Computed values

MoSe2, ultrathin sheet, +0.5% uniaxial strain in its plane, at right angles to a shortest lattice vector | PET-OMAD-S (machine-learned potential) | strain energy Es: 0.280 meV per atom | uniaxial stress as force per unit width (positive for tension): 0.542 N/m
Ag5AuSn2 in Amm2 | PBEsol | E_f: -0.06 eV atom⁻¹